First-principles data

substitutional Co on Ni sites at the Σ3 (112)[1-10] STGB in CsCl-structured NiAl, areal solute density 1.24 atoms/nm² | RPBE (remark: not checked against measurements; the solute's site lies off the boundary plane) | segregation energy from the same sort of site in bulk NiAl (negative if bound) (most stable site): -0.02 eV